Simulation summary

r2SCAN gives Ni₆VSi (P4/mmm) a unit-cell edge length a of 3.501 angstrom, a unit cell dimension c of 6.957 angstrom, a mass density of 8.400 g cm⁻³, a nearest-neighbor distance averaged over all atoms of 2.464 angstrom, a min. Si–1NN distance of 2.461 angstrom and a maximum first-shell bond length around silicon of 2.475 angstrom. PBEsol predicts that Zn₆Cd₄TeS₃Se₆ (Pm) has a unit-cell edge length a of 7.067 angstrom, a lattice parameter b of 4.084 angstrom, a unit cell dimension c of 16.92 angstrom, a mass density of 5.285 g cm⁻³, a nearest-neighbor distance averaged over all atoms of 2.436 angstrom and a β angle of the conventional unit cell of 97.92 deg. r2SCAN predicts that TiCoScSi₂ (C2/m) (+2% biaxial strain in the (100) plane) has a unit-cell edge length a of 9.485 angstrom, a lattice parameter b of 3.966 angstrom, a unit cell dimension c of 9.371 angstrom, a mass density of 4.543 g cm⁻³, a nearest-neighbor distance averaged over all atoms of 2.437 angstrom and a min. Co–1NN distance of 2.242 angstrom. PBEsol predicts that AuPd₂Fe (R3̄m) has a unit-cell edge length a of 2.757 angstrom, a unit cell dimension c of 26.56 angstrom, a mass density of 13.27 g cm⁻³ and a nearest-neighbor distance averaged over all atoms of 2.631 angstrom. r2SCAN predicts that Au₃Sr₄Sb (I4/mmm) (+1% biaxial strain in the (001) plane) has a unit-cell edge length a of 5.555 angstrom, a unit cell dimension c of 15.31 angstrom, a mass density of 7.471 g cm⁻³, a nearest-neighbor distance averaged over all atoms of 3.326 angstrom, a min. Sb–1NN distance of 3.397 angstrom and a maximum first-shell bond length around antimony of 3.397 angstrom. r2SCAN gives SnCuAu₂ (Fm3̄m) a unit-cell edge length a of 6.572 angstrom, a mass density of 13.48 g cm⁻³, a nearest-neighbor distance averaged over all atoms of 2.846 angstrom, a min. Cu–1NN distance of 2.846 angstrom and a maximum first-shell bond length around copper of 2.846 angstrom. r2SCAN+rVV10 predicts that Sn3Si5C8 (P3m1) (at 0.5 GPa) has a unit-cell edge length a of 2.994 angstrom, a unit cell dimension c of 26.87 angstrom, a mass density of 4.720 g cm⁻³, a nearest-neighbor distance averaged over all atoms of 1.885 angstrom, a min. Si–1NN distance of 1.813 angstrom and a maximum first-shell bond length around silicon of 1.904 angstrom. HSE06+D3 gives C₂₂H₂₄S₂ (P1̄) (at 0.5 GPa) a unit-cell edge length a of 4.441 angstrom, a lattice parameter b of 7.638 angstrom, a unit cell dimension c of 12.89 angstrom, a mass density of 1.358 g cm⁻³, a nearest-neighbor distance averaged over all atoms of 1.165 angstrom and a min. S–1NN distance of 1.720 angstrom.